compound, method, remark, diffusion barrier of the Co_CuV_Cu pair along [1-10] [eV], diffusion barrier of the Co_CuV_Cu pair along [11-2] [eV]
migration of Co along a Σ3 [1-10](111) symmetric tilt grain boundary in fcc-Cu, PBEsol, the same calculation in r2SCAN missed its lab check, 1.08, 1.08